First-principles data

When antisite B on the N sublattice complexed with antisite B on the N sublattice (BN–BN) in h-boron nitride (at the measured lattice, charge 0, atom: B with 4 B at 1.53 to 1.75 Å, part of the defect) is calculated with r2SCAN ΔSCF (remark: such values missed their lab check, which had only other elements), the B 1s core-level shift (CLS) referenced to the ideal bulk crystal is -3.28 eV, the initial-state component of the boron 1s XPS chemical shift, referenced to the defect-free host is -2.18 eV and the core-hole screening component of the boron 1s XPS chemical shift vs. the defect-free crystal is -1.10 eV. When a B atom (bonded to 3 O of the surface) of the adsorbed product of the step O-H* + (O)2BCl* → (O)3B* + HCl (earlier: BCl3 binds at O-H and loses Cl as HCl, then the grafted group loses Cl as HCl to another O-H) on hydroxylated α-Al2O3(0001) surface with 15.3 bridging OH groups per nm² (coverage 0.73 per nm²) is calculated with HSE06 ΔSCF on r2SCAN+rVV10 geometries (remark: not checked against measurements; the product may have lower forms), the ΔEB(B 1s) relative to B bound to 3 Cl in BCl3(g) is -3.85 eV.